DFT results

H-passivated Ge(111), one H per top Ge, with 0.8 nm⁻² O added by adsorption, 1.25 nm² surface cell by r²SCAN+rVV10 (remark: from a provisional projection) → mean ICOHP of the intact back bonds to Ge before the modification (surface Ge bonded to 1 O of the added atoms) -5.29 eV, mean ICOHP of the intact back bonds to Ge after the modification (surface Ge bonded to 1 O of the added atoms) -5.32 eV